DFT results

At the r2SCAN+rVV10//rev-vdW-DF2 level, the reaction Ti(C6H6)2(g) + 4 SiH3Cl(g) → TiSi2(s) + C6H6(g) + 2 SiCl2(g) + 3 C2H2(g) + 6 H2(g) (remark: this method missed its lab check, putting depositions too far uphill) shows a reaction energy from total electronic energies of 8.98 eV, a Gibbs free energy change at 200 °C for gaseous reactants and products each at 1 bar of 3.89 eV, a Gibbs free energy change at 300 °C for gaseous reactants and products each at 1 bar of 2.94 eV and a Gibbs free energy change at 400 °C for gaseous reactants and products each at 1 bar of 1.98 eV.

At the r2SCAN+rVV10//rev-vdW-DF2 level, the reaction 3/2 HfSi(s) + SiH3Cl(g) → 5/4 HfSi2(s) + 1/4 HfCl4(g) + 3/2 H2(g) (remark: this method missed its lab check, putting depositions too far uphill) shows a reaction energy from total electronic energies of -0.42 eV, a Gibbs free energy change at 200 °C for gaseous reactants and products each at 1 bar of -0.80 eV, a Gibbs free energy change at 300 °C for gaseous reactants and products each at 1 bar of -0.87 eV and a Gibbs free energy change at 400 °C for gaseous reactants and products each at 1 bar of -0.94 eV.

According to RPBE//rev-vdW-DF2, the reaction ScCp3(g) + 5/4 SiH3Cl(g) → ScSi(s) + 3 CpH(g) + 1/4 SiHCl3(g) + 1/2 HCl(g) (remark: this method missed its lab check, putting depositions too far uphill) has a reaction energy from total electronic energies of 1.13 eV, a Gibbs free energy change at 200 °C for gaseous reactants and products each at 1 bar of 0.07 eV, a Gibbs free energy change at 300 °C for gaseous reactants and products each at 1 bar of -0.17 eV and a Gibbs free energy change at 400 °C for gaseous reactants and products each at 1 bar of -0.39 eV.

According to rev-vdW-DF2, ZrAl2(s) formation via ZrCl4(g) + 6 Al(CH3)3(g) → ZrAl2(s) + 4 Al(CH3)2Cl(g) + 10 CH3(g) (remark: this method missed its lab check, putting depositions too far uphill) has a reaction energy from total electronic energies of 17.01 eV, a Gibbs free energy change at 200 °C for gaseous reactants and products each at 1 bar of 11.74 eV, a Gibbs free energy change at 300 °C for gaseous reactants and products each at 1 bar of 10.81 eV and a Gibbs free energy change at 400 °C for gaseous reactants and products each at 1 bar of 9.90 eV.

At the r2SCAN+rVV10//rev-vdW-DF2 level, the reaction 1/3 Ru3(CO)12(g) + 3/2 AlH(CH3)2(g) → RuAl(s) + 1/2 Al(CH3)3(g) + 4 CO(g) + 3/2 CH4(g) (remark: this method missed its lab check, putting depositions too far uphill) shows a reaction energy from total electronic energies of 0.19 eV, a Gibbs free energy change at 200 °C for gaseous reactants and products each at 1 bar of -2.42 eV, a Gibbs free energy change at 300 °C for gaseous reactants and products each at 1 bar of -2.95 eV and a Gibbs free energy change at 400 °C for gaseous reactants and products each at 1 bar of -3.46 eV.

At the optB88-vdW//rev-vdW-DF2 level, the reaction 23 Mo2N(s) + Mo(C6H6)2(g) → 12 Mo2C(s) + 23 MoN(s) + 6 H2(g) (remark: this method missed its lab check, putting depositions too far uphill) shows a reaction energy from total electronic energies of -8.41 eV, a Gibbs free energy change at 200 °C for gaseous reactants and products each at 1 bar of -11.26 eV, a Gibbs free energy change at 300 °C for gaseous reactants and products each at 1 bar of -11.56 eV and a Gibbs free energy change at 400 °C for gaseous reactants and products each at 1 bar of -11.85 eV.

According to rev-vdW-DF2, the reaction Rh(acac)(cod)(g) + 3/4 (CH3)3CNH2(g) → Rh(s) + 15/4 CH3CHCH2(g) + 2 CH2CO(g) + 3/4 HCN(g) (acac: acetylacetonate, cod: 1,5-cyclooctadiene) (remark: this method missed its lab check, putting depositions too far uphill) has a reaction energy from total electronic energies of 5.26 eV, a Gibbs free energy change at 200 °C for gaseous reactants and products each at 1 bar of 0.36 eV, a Gibbs free energy change at 300 °C for gaseous reactants and products each at 1 bar of -0.55 eV and a Gibbs free energy change at 400 °C for gaseous reactants and products each at 1 bar of -1.45 eV.

According to r2SCAN+rVV10//rev-vdW-DF2, the reaction Cu(hfac)(cod)(g) + 21/4 N2O(g) → Cu(s) + cod(g) + 5/4 CF4(g) + 7/2 CO2(g) + 1/4 CO(g) + 21/4 N2(g) + HF(g) (cod: 1,5-cyclooctadiene, hfac: hexafluoroacetylacetonate) (remark: this method missed its lab check, putting depositions too far uphill) has a reaction energy from total electronic energies of -13.67 eV, a Gibbs free energy change at 200 °C for gaseous reactants and products each at 1 bar of -18.36 eV, a Gibbs free energy change at 300 °C for gaseous reactants and products each at 1 bar of -19.25 eV and a Gibbs free energy change at 400 °C for gaseous reactants and products each at 1 bar of -20.14 eV.

According to optB88-vdW//rev-vdW-DF2, the reaction 5/3 Ni2Al3(s) + NiCl2(g) → 2/3 AlCl3(s) + 13/3 NiAl(s) (remark: this method missed its lab check, putting depositions too far uphill) has a reaction energy from total electronic energies of -4.70 eV, a Gibbs free energy change at 200 °C for gaseous reactants and products each at 1 bar of -3.77 eV, a Gibbs free energy change at 300 °C for gaseous reactants and products each at 1 bar of -3.58 eV and a Gibbs free energy change at 400 °C for gaseous reactants and products each at 1 bar of -3.40 eV.

According to rev-vdW-DF2, MoSi2(s) formation via MoI4(g) + 4 SiH4(g) → MoSi2(s) + 2 SiI2(g) + 8 H2(g) (remark: this method missed its lab check, putting depositions too far uphill) has a reaction energy from total electronic energies of -1.05 eV, a Gibbs free energy change at 200 °C for gaseous reactants and products each at 1 bar of -4.01 eV, a Gibbs free energy change at 300 °C for gaseous reactants and products each at 1 bar of -4.56 eV and a Gibbs free energy change at 400 °C for gaseous reactants and products each at 1 bar of -5.13 eV.

At the optB88-vdW//rev-vdW-DF2 level, the reaction Hf(CH3)2Cp2(g) + SiH3CH3(g) → HfSi(s) + 2 CpH(g) + 1/2 C2H4(g) + 2 CH4(g) (remark: this method missed its lab check, putting depositions too far uphill) shows a reaction energy from total electronic energies of 0.45 eV, a Gibbs free energy change at 200 °C for gaseous reactants and products each at 1 bar of -1.00 eV, a Gibbs free energy change at 300 °C for gaseous reactants and products each at 1 bar of -1.33 eV and a Gibbs free energy change at 400 °C for gaseous reactants and products each at 1 bar of -1.64 eV.

At the optB88-vdW//rev-vdW-DF2 level, the reaction Ir(hfac)(CO)2(g) + 25/2 H2(g) → Ir(s) + 2 CO2(g) + 5 CH4(g) + 6 HF(g) (hfac: hexafluoroacetylacetonate) (remark: this method missed its lab check, putting depositions too far uphill) shows a reaction energy from total electronic energies of -9.86 eV, a Gibbs free energy change at 200 °C for gaseous reactants and products each at 1 bar of -8.77 eV, a Gibbs free energy change at 300 °C for gaseous reactants and products each at 1 bar of -8.90 eV and a Gibbs free energy change at 400 °C for gaseous reactants and products each at 1 bar of -9.00 eV.